Computed values

Q: What does HISS give for a (0001) film of Ag4Cu (about 11 Å thick ({111} on the underlying cubic axes))?
A: The N(E) within ~0.2 eV of E<sub>F</sub> is 0.232 states/eV per atom.

Task: estimate the HSE06 result for a thin film exposing the (100) face of Hf-Ag-Zn compound HfAgZn (ca. 8 Å thick, in the ordered crystal's own setting, outermost Ag sites occupied by Au).
Answer: N(E) within ~0.2 eV of E<sub>F</sub> 0.548 states/eV per atom